DFT results

crystal  symmetry  theory  result
Ga₂MnS₃Te  P1  r2SCAN meta-GGA  maximum spin moment within an atomic sphere 4.21 μB
C₂₀H₁₂F₄N₂  P2₁/c  r²SCAN+rVV10  nearest-neighbour bond length d(C–H) 1.08 Å; nearest-neighbour bond length d(C–N) 1.28 Å; nearest-neighbour bond length d(C–F) 1.34 Å; NN C–C separation 1.38 Å